HSE06@PBE gives the Ba2PCl(11-20) surface (space group R-3m) (11.4 Å slab) an ionization potential (IP) of 3.4 eV.